DFT results

Calculations on wurtz-stannite Ag2CdSiS4 with r²SCAN (remark: without LO-TO splitting) yield a highest zone-center phonon frequency of 520 cm⁻¹. Calculations on K2Na2MgZn3P4 (Fmm2) (+3% uniaxial strain parallel to [100]) with r²SCAN+D3(BJ)-ATM yield an energy relative to the unstrained cell of 4.549 meV/atom and a uniaxial stress, positive in tension of 2.234 GPa.